DFT results

formula	symmetry	theory	computed bandgap energy [eV]
Al$_4$BP$_5$	R3m	DD-PBE0	1.86